DFT results

Compound	Space group	Method	Remark	Enthalpy of mixing ΔH_mix from the P2/m end members Si2GeSn and Si2CSn [meV/atom]
monoclinic Si4GeCSn2	Pm	DFT (PBEsol)	doubtful: the cell and its end members may not have kept one structure	72.05